Simulation summary

Q: What does r2SCAN+rVV10//rev-vdW-DF2 give for CHCHCHCHCCHC* → CHCCHCHCCHC* + H* on Ru(10-11) (remark: not checked against measurements)?
A: The ΔrE for separately adsorbed species is -0.50 eV.

Task: estimate the r2SCAN+rVV10//rev-vdW-DF2 result for CHNH* dissociation into CH* and NH* on Mo(111) (remark: not checked against measurements).
Answer: ΔrE for separately adsorbed species -0.90 eV